At the RPBE on r2SCAN geometries level, Si on the Mo site (Si$_{Mo}$) in MoN (Pnma, #62) (remark: not checked against measurements; the perfect host can distort, which makes this less sure; may not be converged with the cell's size) shows a dissolution energy of Si with elemental bulk Si and Mo as reference states of 1.70 eV. According to HSE06 + Boltzmann transport with a constant mean free path, Li$_5$N$_3$Ni$_3$ (P-62m, #189) (DFT-r2SCAN optimised crystal structure) (remark: the same calculation in r2SCAN missed its lab check; so anisotropic that a polycrystal's value can lie far from the mean; numerically unsure, as it hardly conducts in one direction) has an effective carrier density derived from the magnitude of the averaged Hall coefficient at 295 K of 1.36 ×10²² cm⁻³. At the r2SCAN+rVV10 level, CH$_4$ on the hydroxylated (111) surface of cubic bixbyite Y$_2$O$_3$, 3.1 bridging OH nm⁻² (undissociated, 0.52 molecules/nm²) shows a Bader charge on the adsorbate (net, positive for electron loss) of -0.03 e and a vacuum level shift upon adsorption of -0.04 eV. According to r2SCAN+rVV10, the reaction O-H* + O-ZnMe* → (O)2Zn* + CH4 (later ligand exchange; following O-H* + ZnMe2 → O-ZnMe* + CH4; the grafted Zn is bonded to one O of the surface) on amorphous SiO$_2$ with 4.1 OH/nm² (cell cross-section 1.45 nm² parallel to the surface) (remark: may be largely strain; one patch of a glass that a learned potential made) has a ZPE contribution to the reaction energy, taken to the separated products of -0.04 eV. According to RPBE//r2SCAN+rVV10, the etch step H(g) → H (on its neighbour Si), with the surface's Si-Si parted (the first reaction of H• near the Si-Si back bond of (*Si)2(*SiH)SiH) on (2×1)-reconstructed Si(100) carrying one H on every dimer atom (simulation cell with a 1.18 nm² cross-section parallel to the surface) (remark: not checked against measurements) has a ΔE from the separated reactants to the product of -0.87 eV. According to rev-vdW-DF2, Mo((CH$_3$)$_3$CN)* → Mo* + (CH$_3$)$_3$CN* on the Si-terminated Mo$_3$Si(110) surface (remark: this method puts whole depositions too far uphill) has a reaction energy for separately adsorbed reactants and products of 0.43 eV. At the PBE0-D3(BJ) level, the gas-phase reaction TeH(NMe2) → TeH2 + MeN=CH2 (remark: not checked against measurements) shows a ΔH$_{rxn}$ at 298 K of 49.8 kJ mol⁻¹ and an entropy change of the reaction at 298 K and 1 bar of 158 J/(mol K). According to detailed balance with unit sticking on rev-vdW-DF2, AlI$_3$* on Al-terminated θ-CuAl$_2$(001) (remark: this method missed its lab check on binding energies; some starts fell apart, so it may be short-lived) has a common logarithm of the desorption rate coefficient k$_{des}$ in s⁻¹ at 200 °C of -5.3, a common logarithm of the desorption rate coefficient k$_{des}$ in s⁻¹ at 300 °C of -1.5 and a common logarithm of the desorption rate coefficient k$_{des}$ in s⁻¹ at 400 °C of 1.2. According to ωB97X-D3(BJ), gaseous InMe(NH3)⁻ (doublet, in loosely held pieces, anion of: ammine(methyl)indium) (remark: the ion is at best metastable) has an interatomic distance d(In-C) of 2.297 Å and an interatomic distance d(In-N) of 3.284 Å. At the HSE06 level, wurtzite Al$_{0.75}$Sc$_{0.25}$N alloyed with Ca and Hf at 2.08% and 2.08% of the cation sites, respectively (cell and ions relaxed to zero stress, one Al$_{34}$Sc$_{12}$HfCaN$_{48}$ SQS cell, single ferroelectric domain) (remark: the same calculation in r2SCAN+rVV10 missed its lab check) shows a d33 piezoelectric coefficient of 15.7 pm/V, a d31 piezoelectric coefficient of -5.8 pm/V, a d15 piezoelectric coefficient of -2.8 pm/V and a clamped-film piezoelectric coefficient d33,f along c of 9.38 pm/V. At the ωB97M-V//ωB97X-D3(BJ) level, gaseous AlH2(SMe) (name: dihydrido(methanethiolato)aluminium) shows a S 3p contribution to the orbital from which the electron is removed in vertical ionisation of 84 %, an Al 3p contribution to the orbital from which the electron is removed in vertical ionisation of 8 %, a H 1s contribution to the orbital from which the electron is removed in vertical ionisation of 5 % and an rms radius of the hole orbital for vertical ionization of 1.5 Å. According to r2SCAN with half a core hole, a random O atom in InGaZnO$_4$ (amorphous, quench rate = 3 K/ps) (defect-free) (remark: such values missed their lab check; a learned potential made the glass) has a photon energy at which the O K-edge absorption cross-section rises to 0.25 Mb (mean of 32 sites, 1 eV broadening, calibrated on the experimental ZnO peak) of 532.20 eV, a lowest O K-edge XAS onset energy among 32 sites (at a cross section of 0.25 Mb, broadened by 1 eV, aligned to the experimental ZnO peak) of 531.06 eV, a highest O K-edge XAS onset energy among 32 sites (at a cross section of 0.25 Mb, broadened by 1 eV, aligned to the experimental ZnO peak) of 533.64 eV, a 1σ(E$_{onset}$) for O K-edge absorption over 32 sites of 0.57 eV, a mean O K-edge leading-edge position at 0.25 Mb for the 6 sites with 2 Ga and 1 Zn in the first coordination shell (1 eV broadening, calibrated to the experimental ZnO peak position) of 532.76 eV and a mean O K-edge leading-edge position at 0.25 Mb for the 3 sites with 1 Ga and 2 Zn in the first coordination shell (1 eV broadening, calibrated to the experimental ZnO peak position) of 532.24 eV. At the harmonic transition-state theory on rev-vdW-DF2 level, Si–hfac bond cleavage on Ir(111) (SiOC(CF$_3$)(CHC(CF$_3$)(O))* → hfac* + Si*) (hfac: hexafluoroacetylacetonate) (remark: this method missed its lab check on barriers) shows a log10 k$_{fwd}$ (s⁻¹) at 200 °C of 6.3, a log10 k$_{fwd}$ (s⁻¹) at 300 °C of 7.5, a log10 k$_{fwd}$ (s⁻¹) at 400 °C of 8.4 and a log10 k$_b$ (s⁻¹ per site, unit coverages) at 300 °C of 10.1. According to rev-vdW-DF2, parallel-stacked bilayer WSe$_2$ along the AbA BcB → AbA CaC sliding path (compressive normal stress of 0.5 GPa across the layers, letters run bottom to top, capital letters denote anions) (remark: not checked against measurements) has a lattice constant (fixed at the monolayer value) of 3.299 Å, a change in the potential step ΔV = V(vacuum above) − V(vacuum below) of 120.9 mV, a magnitude of ΔP_2D/2 on switching (out-of-plane dipole per unit area) of 0.535 pC/m, a 2D elastic stiffness c$_{11}$ (single layer) of 124.9 N/m and a 2D elastic stiffness c$_{12}$ (single layer) of 22.6 N/m. At the transition-state theory on r2SCAN-D4//ωB97M-V level, the gas-phase reaction W(NtBu)2(OtBu)2 → W(NtBu)2(OH)(OtBu) + Me2C=CH2 (remark: not checked against measurements) shows a log10 of the high-pressure-limit rate constant in s⁻¹ at 200 °C of -7.4, a log10 of the high-pressure-limit rate constant in s⁻¹ at 300 °C of -3.6 and a log10 of the high-pressure-limit rate constant in s⁻¹ at 400 °C of -0.9. At the r2SCAN on PBEsol geometries level, randomly placed Ni atoms on Si sites in NiSi2 (Fm-3m) (5.8 per 100 lattice sites, or 9% of the Si sites) shows an approximate Ni share of the projected DOS at the Fermi level of 76 % and an approximate Si share of the projected DOS at the Fermi level of 24 %. At the r2SCAN+rVV10 on r2SCAN geometries level, an extra Y atom in amorphous InGaZnO4 (charge +3, Fermi level at mid-gap, mean over cells' lowest sites) (remark: not checked against measurements; a learned potential made the glass) shows a solution energy referenced to bulk Y of -8.64 eV and a solution energy relative to a free Y atom of -12.97 eV. At the HSE06 on r2SCAN geometries level, In-substituted ZnO (P63mc, Zn-site dopant fraction 6.25%, dopant concentration 2.6×10²¹ cm⁻³) (periodically repeated neutral dopants, lattice constants fixed at the undoped r2SCAN values, no SOC) (remark: not checked against measurements) shows a VBM energy of the doped crystal relative to the pristine VBM, after alignment at the host cores of -0.040 eV, a spectral weight P$_{Km}$(k) of the valence band edge state of 88 %, a VBM weight on In of 0.2 %, a ΔE$_{CBM}$ (doped minus undoped, host cores aligned) of -0.562 eV, a spectral weight retained by the conduction band edge of 96 % and an In share of the CB edge of 12 %. According to transition-state theory on ωB97M-V//r2SCAN+rVV10, the reaction AlMe3 → AlMe2* + Me* (AlMe3 = trimethylaluminium) on amorphous HfO$_2$ with 6.7 OH/nm² (1.19 nm² supercell, gas pressure 10 Pa) (remark: r2SCAN+rVV10 missed its lab check on sticking probabilities; one patch of a glass that a learned potential made; the product can fall back, so it assumes a further step that takes 1 s; with estimated vibrations) has a log10(r$_{net}$ / s⁻¹) per site at 150 °C, competing reactions neglected of 0.3, a log10(r$_{net}$ / s⁻¹) per site at 250 °C, competing reactions neglected of 0.1, a log10(r$_{net}$ / s⁻¹) per site at 350 °C, competing reactions neglected of -1.5 and a log10(r$_{net}$ / s⁻¹) per site at 450 °C, competing reactions neglected of -3.4. According to TASK on r2SCAN geometries, Si$_3$Ge in the P-4m2 structure with 3.12% substitution of Ge by Sb (3.8×10²⁰ cm⁻³) (ordered alloy phase, periodic dopants in the neutral charge state, undoped r2SCAN lattice vectors, spin-orbit effects omitted) (remark: the same calculation in HSE06 missed its lab check) has a calculated ΔE$_g$ on doping (host-like band edges) of -0.068 eV. According to ωB97X-D3(BJ), the transition state of the gas-phase ligand exchange WH2Cp2 + Al(CH3)3 → WH2(CH3)Cp + Al(CH3)2Cp (singlet path) has a bond-breaking W···C distance of 2.09 Å, a Mayer bond order (MBO) of the W–C bond being broken of 2.38, a bond-breaking Al···C distance of 2.42 Å, a Mayer bond order (MBO) of the Al–C bond being broken of 0.30, an incipient W–C bond distance of 2.26 Å and a Mayer's bond order for the nascent tungsten-carbon bond of 0.89. According to HSE06-D3(BJ)//r2SCAN+rVV10, the reaction Zn* + N2H4(g) → Zn(N2H4)* at a top Zn atom (originally bonded to 4 Cl) on (100)-oriented δ-ZnCl$_2$ surface (simulation cell with a 1.82 nm² cross-section parallel to the surface) (remark: not checked against measurements) has a ligand-uptake reaction energy of -0.82 eV. According to PBEsol ΔSCF on r2SCAN+rVV10 geometries, a Cl atom (bonded to Si of the surface) of reacted SiHCl3 (split into Cl2HSi (on Ge) and Cl (on Si)) on bare Si$_{0.5}$Ge$_{0.5}$(100) slab with surface dimers buckled in a p(2 × 2) pattern (θ = 0.82 nm⁻²) (remark: not checked against measurements; one random arrangement of the alloy; other products may be lower) has a Cl 2p3/2 binding energy shift relative to Cl bonded to Si in gas-phase SiHCl$_3$ of -2.74 eV. According to r2SCAN+rVV10, the reaction O-H* + Ti(OiPr)4 → O-Ti(OiPr)3* + iPrOH (first ligand exchange) on hydroxylated α-Al$_2$O$_3$ substrate, (0001) face, bridging OH site density 15.3 nm⁻² (cell cross-section 1.37 nm² parallel to the surface) has a d(Ti-O) of the new bond, product of 1.90 Å.